First-principles data

Q: What does r2SCAN+rVV10 give for Ba3Hf2PbO9 (barium hafnium lead oxide) in P-3m1 (remark: doubtful)?
A: The mh* (harmonic average over directions) is 1.240 m_0.

Q: What does HISS give for In5GaS8 in I-4?
A: The volume is 23.1 A^3/atom.

Q: What does PET-OMat-S (machine-learned potential) give for Sc2GeTe in R3m?
A: The formation energy is -0.97 eV per atom.

Q: What does HSE06 give for Ag2ZnSiSe3S in P1?
A: The calculated Eg is 2.17 eV.

Task: estimate the r²SCAN result for Cu2Ga2STe3 in C2 ([100]–[010] shear strain: +5.4%) (remark: without LO-TO splitting).
Answer: highest optical phonon frequency at Γ 313 cm-1

Task: estimate the HSE06 result for BaSrSc2Se6 (barium strontium scandium selenide) in Cm (cell parameters taken from BaSrSc2Te6).
Answer: calculated Eg 2.99 eV

Task: estimate the PBEsol result for InGa2P2Sb in Cm.
Answer: volume 24.6 A^3/atom

Q: What does HSE06+D3 give for C2INO in P-1 (at 2 GPa)?
A: The maximum first-shell bond length around carbon is 1.196 Å and the dilatation ΔV/V is -18.95 %.